r2SCAN+rVV10//rev-vdW-DF2 predicts that NH₃ on acac-precovered Rh(111) (1.9 acac/nm²) (1.57 nm² cell, acac: acetylacetonate) (remark: the same calculation in rev-vdW-DF2 missed its lab check on clean surfaces; the slab's lower magnetic state isn't used) has an adsorption energy (negative if bound) of -1.40 eV.